PBEsol run on LaCoGeN (100) in P4/nmm, 9.6 Å thick layer finished: mean density of states in a window of roughly ±0.2 eV centred on E_F = 0.584 states/eV per atom